Simulation summary

## P-4m2 Si3Ge doped with 1.5×10²¹ cm⁻³ N (4.17% of the Si sites), ordered alloy, periodic array of neutral dopants, site beside 4 Si, at the undoped r2SCAN lattice, site symmetry m, no spin-orbit coupling
HSE06 on r2SCAN geometries results
remark: not checked against measurements; another form is close in energy, and other methods may prefer it
doping-induced valence-band-edge shift ΔE_v for the lowest split component (minority spin): -0.121 eV
host VBM character of the lowest VBM-derived minority-spin level: 57 %
ΔE on doping, 2nd-lowest split VBM level (minority spin): 0.005 eV
minority-spin spectral weight of the second-lowest level of the split valence band edge: 24 %